First-principles data

* tantalum(III) nitride (TaN) (P-6m2), interstitial He atom, most stable site, He next to 3 N and 6 Ta, He taken from He gas: RPBE on rescaled r2SCAN geometries (remark: not checked against measurements) solution energy without ZPE correction 5.15 eV, dissolution energy with r2SCAN zero-point correction 5.32 eV
* a-SiCN:H with 21 at.% H (modeled as Si46N32C26H28), one HCl molecule, at one cell's lowest site, centred 1.6 Å from the nearest atom of the undisturbed glass, closest contact H to N 1.92 Å: r2SCAN+rVV10 (remark: not checked against measurements; the glass is a bond-switching model; bonds of the glass change; for the intact gas, which may also react with the glass; counted from a lower form of the glass) E_sol (vs. free gas, < 0 if bound) -0.65 eV, zero-point energy correction to the solution energy 0.05 eV